Calculated properties

rhombohedral TiMoCN [R3m] by AM05 -> N(E) within ~0.2 eV of E<sub>F</sub> 0.398 states/eV per atom, average Fermi velocity 5.175 10⁵ m/s
cubic LiPdAl<sub>2</sub> [Fm-3m] by SCAN -> N(E) within ~0.2 eV of E<sub>F</sub> 0.213 states/eV per atom, average Fermi velocity 11.18 10⁵ m/s
cubic CaTlBi [F-43m] by PBE+D3 -> enthalpy of formation -0.3 eV/atom
cubic AlRe<sub>3</sub> [Fm-3m] by r2SCAN meta-GGA (remark: doubtful: it includes the strain energy of another functional's geometry) -> enthalpy of formation -0.1 eV/atom
tetragonal ThSbSe [P4/nmm] by r2SCAN meta-GGA -> lattice parameter along the a axis 4.289 Å, cell length c 8.789 Å, density 8.890 g cm⁻³, mean distance to the closest neighbouring atom 3.038 Å
trigonal Sn<sub>4</sub>PtSe<sub>10</sub> [P-3m1] by rev-vdW-DF2 -> lattice parameter along the a axis 3.854 Å, cell length c 29.05 Å, density 6.485 g cm⁻³, mean distance to the closest neighbouring atom 2.706 Å
NbMo2N3 [P-6m2], +0.5% biaxial strain in the (10-10) plane by PET-OMat-S (machine-learned potential) -> E<sub>strain</sub> 1.205 meV/atom, average of the two in-plane principal stresses (tension taken as positive) 3.489 GPa
monoclinic Sc<sub>3</sub>Al<sub>2</sub>InN<sub>6</sub> [C2/m] by SevenNet-0 (machine-learned potential) -> cell volume per atom 11 Å3/atom